Simulation summary

formula  space group  functional  formation energy [eV/atom]
Hf2WIn  P4/mmm  HSE06  -0.16
Lu2SbTe  R3m  PET-MAD-S 1.6 (machine-learned potential)  -1.27